First-principles data

hydroxylated α-Al2O3(0001), with 15.3 bridging OH per nm², band of the O-H stretch of OH bonded to two Al (the lower in wavenumber of 2 such; one mode per cell) at the reacting site before the step O-H* + SiMe3Cl → O-SiMe3* + HCl, 1.4 nm² cell by GGA-PBEsol (remark: not checked against measurements) => infrared intensity (per cell, field normal to the surface) 6.8 km/mol
H/Si(001)-(2×1) (fully covered apart from the reacting sites), band of the antisymmetric Si-H stretch of SiH2 bonded to Cl and Ge (one mode per cell) at the reacting site after the step SiH2Cl2(g) → SiH2Cl* + Cl* (at the two atoms of one dimer (bare Si and bare Ge)), supercell cross-section 2.4 nm² by rev-vdW-DF2 (remark: not checked against measurements; the product may have lower forms) => infrared intensity (per cell, field normal to the surface) 0.0 km/mol
TMS-functionalized SiO2(101) (α-cristobalite, 2.4 OTMS and 2.4 OH per nm²), band of the antisymmetric Si-O stretch of O bonded to two Si (the lower in wavenumber of 2 such; 3 modes per cell), supercell cross-section 1.6 nm² by rev-vdW-DF2 (remark: not checked against measurements; one of several forms of this termination) => infrared intensity (per cell, field normal to the surface) 430 km/mol
(-111) facet of monoclinic HfO2 hydroxylated to 2.3 terminal and 2.3 bridging OH sites per nm², band of the bend of OH bonded to two Hf (the higher in wavenumber of 2 such; 2 modes per cell) at the reacting site before the step O-H* + HfBr4 → O-HfBr3* + HBr, supercell cross-section 1.3 nm² by r²SCAN+rVV10 (remark: not checked against measurements) => infrared intensity (per cell, field normal to the surface) 2.1 km/mol
clean Si0.25Ge0.75(001)-2×1, band of the antisymmetric Ge-H stretch of GeH3 bonded to Si (one mode per cell) at the reacting site after the step GeH4(g) → GeH3* + H* (at the two atoms of one dimer (bare Si and bare Si)), 2.5 nm² cell by GGA-PBEsol (remark: not checked against measurements; the product may have lower forms) => infrared intensity (per cell, field normal to the surface) 0.4 km/mol
β-Si3N4(0001) covered with NH2 (6.0 nm⁻²) and NH (6.0 nm⁻²), band of the symmetric N-H stretch of NH2 bonded to Si (2 modes per cell) at the reacting site after the step N-H* + Hf(NMe2)4 → N-Hf(NMe2)3* + HNMe2, supercell cross-section 1.5 nm² by GGA-PBEsol (remark: not checked against measurements; the product may have lower forms; rough, from few k-points) => infrared intensity (per cell, summed over both in-plane directions) 210 km/mol
GaN(0001) with 0.75 ML NH2 and 0.25 ML NH3 on the top-layer Ga atoms, band of the rock of NH3 bonded to Ga (mixed with the wag of NH2 bonded to Ga; the higher in wavenumber of 2 such; 3 modes per cell), supercell cross-section 1.0 nm² by GGA-PBEsol (remark: not checked against measurements; the slab has an unscreened polarization field) => infrared intensity (per cell, field normal to the surface) 0.9 km/mol
(2×1)-reconstructed Ge(100) surface with each dimer atom capped by a single H, band of the umbrella of CH3 bonded to N (3 modes per cell) at the reacting site after the step Ge-H* + Hf(NEtMe)4 → Ge-Hf(NEtMe)3* + HNEtMe, supercell cross-section 1.3 nm² by GGA-PBEsol (remark: not checked against measurements; the product may have lower forms; rough, from few k-points) => infrared intensity (per cell, summed over both in-plane directions) 90 km/mol
hydroxyl-terminated bixbyite In2O3(111) with 3.4 bridging OH groups per square nanometer, band of the O-H stretch of OH bonded to three In (3 modes per cell) at the reacting site before the step O-H* + HfCl4 → O-HfCl3* + HCl, supercell cross-section 1.8 nm² by rev-vdW-DF2 (remark: not checked against measurements) => infrared intensity (per cell, field normal to the surface) 46 km/mol
clean Ru(0001) surface, band of the Al-Cl stretch of Cl bonded to Al and Ru (one mode per cell) at the reacting site after the step AlCl3 → AlCl2* + Cl*, supercell cross-section 1.0 nm² by r²SCAN+rVV10 (remark: not checked against measurements; the product may have lower forms) => infrared intensity (per cell, field normal to the surface) 6.1 km/mol
AlN(10-10) with NH2 and H coadsorbed one per site on all first-layer Al and N atoms respectively, band of the symmetric N-H stretch of weakly hydrogen-bonded NH2 bonded to Al and Hf (one mode per cell) at the reacting site after the step N-H* + Hf(NEtMe)4 → N-Hf(NEtMe)3* + HNEtMe, supercell cross-section 0.9 nm² by GGA-PBEsol (remark: not checked against measurements; the product may have lower forms; rough, from few k-points) => infrared intensity (per cell, summed over both in-plane directions) 140 km/mol